Calculated properties

| Crystal | Method | Remark | 0 K thermochemical threshold energy [eV] |
|---|---|---|---|
| dissociative electron attachment to gas-phase GeI2 yielding GeI⁻ + I | PBE0-D3(BJ)//ωB97X-D3(BJ) | not checked against measurements | 1.22 |
| gas-phase negative-ion formation process AsF + e⁻ → F⁻ + As | PBE0-D3(BJ)//ωB97X-D3(BJ) | not checked against measurements | 0.94 |